DFT results

Within r2SCAN+rVV10, mercury thioindate thiospinel is found to have a magnetization M of 0.00 μB per atom.

Within DFT-r2SCAN, Ca2MoCu (Pmmn) is found to have a magnetization M of 0.00 μB per atom.

Within DFT-HSE06, Ba3Mn2As2Te2 (R-3m) is found to have a magnetization M of 0.00 μB per atom.

CoMnO2(BO3) (P21/c) was studied in r2SCAN+U, where its magnetization M equals 0.00 μB per atom.

Mn3Ga2Si4 (Cmcm) was studied in DFT-PBEsol, where its magnetization M equals 0.00 μB per atom.

Al3RuO6 (P2/c) was studied in DFT-r2SCAN, where its magnetization M equals 0.00 μB per atom.

Sr2SnWO6 (P-3) was studied in DFT-r2SCAN, where its magnetization M equals 0.00 μB per atom.

Ag2ZrGa (Cmcm) was studied in DFT-r2SCAN, where its magnetization M equals 0.00 μB per atom.

BiNbSe4 (P3) was studied in r2SCAN+rVV10 (remark: the magnetic order is undecided), where its magnetization M equals 0.15 μB per atom.

Within r2SCAN+rVV10, Cs2CeO3 (Cmc21) is found to have a magnetization M of 0.00 μB per atom.

YZn2MoO6 (R-3m) was studied in DFT-r2SCAN (remark: the magnetic order is undecided), where its magnetization M equals 0.10 μB per atom.

Al2RuVO6 (C2) was studied in r2SCAN+U, where its magnetization M equals 0.10 μB per atom.

SnMo2O6 (P42/mnm) was studied in r2SCAN+U+rVV10, where its magnetization M equals 0.44 μB per atom.

Pd2O3 (dipalladium trioxide) (P2/m) was studied in DFT-r2SCAN, where its magnetization M equals 0.00 μB per atom.

Ni3Pd4Cu (P4mm) was studied in DFT-r2SCAN (remark: the magnetic order is undecided), where its magnetization M equals 0.39 μB per atom.

Within r2SCAN+rVV10, HfHO (P4/nmm) is found to have a magnetization M of 0.00 μB per atom.

Within DFT-r2SCAN, CaAgTe2 (C2/m) is found to have a magnetization M of 0.00 μB per atom.

CdFe4V2O12 (R3m) was studied in r2SCAN+U, where its magnetization M equals 0.00 μB per atom.

Be3(BO3)(CO3)(OH) (P21) was studied in DFT-HSE06, where its magnetization M equals 0.00 μB per atom.

Nb3Ag5 (P4/mmm) was studied in DFT-r2SCAN, where its magnetization M equals 0.00 μB per atom.

Within DFT-r2SCAN, La2Si3 (Fmmm) is found to have a magnetization M of 0.00 μB per atom.

Within DFT-r2SCAN, CaCu5-type GdFe5 is found to have a magnetization M of 0.85 μB per atom. In experiments on it, the saturation moment per atom is 0.833 μB (hexagonal).

Within r2SCAN+U, Cu3NiO6 (C2) is found to have a magnetization M of 0.00 μB per atom.

Within DFT-r2SCAN, Mo3CrC3 (Pmm2) is found to have a magnetization M of 0.02 μB per atom.

Within DFT-r2SCAN, Cs4ScMg3Mn4Bi8 (P42/mmc) is found to have a magnetization M of 0.85 μB per atom.

Within optB86b-vdW, CO2 (carbon dioxide) (P21) is found to have a magnetization M of 0.00 μB per atom.

MnZn2Ga2P4 (P-421m) was studied in r2SCAN+rVV10, where its magnetization M equals 0.00 μB per atom.

Within DFT-r2SCAN, VCuSi2 (Pmma) is found to have a magnetization M of 0.00 μB per atom.

La3SnTe2 (P-3m1) was studied in DFT-r2SCAN, where its magnetization M equals 0.00 μB per atom.

Sc4TiN4 (I4/m) was studied in DFT-r2SCAN, where its magnetization M equals 0.00 μB per atom.

Cr2O3 (R-3c) was studied in DFT-HSE06, where its magnetization M equals 0.00 μB per atom.

Within HSE06+D3, BCNF4 (Pnma) is found to have a magnetization M of 0.00 μB per atom.